Calculated properties

B2 MgAu(110) surface, film thickness 4.7 Å / DFT (PBEsol) (remark: doubtful: it includes the strain energy of another functional's geometry) / surface energy 1.0 J m-2
ordered Ta0.5Nb0.5As0.5P0.5(010) surface (Imm2), film thickness 3.4 Å / PET-OMat-S (machine-learned potential) / surface energy 1.8 J m-2
trigonal tellurium(0001) surface, film thickness 5.9 Å / PET-MAD-S 1.6 (machine-learned potential) / surface energy 0.3 J m-2
simple cubic germanium(001) surface, film thickness 13.5 Å / MACE-MPA-0 (machine-learned potential) / surface energy 0.4 J m-2 [measured: Ge (Fd-3m): surface energy = 1.06 J/m² ({111} implied)]
ε-iron monosilicide(001) surface (P213), film thickness 6.6 Å / DFT (r2SCAN) (remark: doubtful: it includes the strain energy of another functional's geometry) / surface energy 2.7 J m-2
ordered Hg0.25Zn0.75S(11-20) surface (P3m1), film thickness 9.6 Å / DFT (PBEsol) / surface energy 0.3 J m-2
AlN (Fm-3m), (001) surface, 6.1 Å film / DFT (PBEsol) / surface energy 1.6 J m-2
Hf2CH(11-20) surface (R-3m), film thickness 6.5 Å / SevenNet-l3i5 (machine-learned potential) / surface energy 1.8 J m-2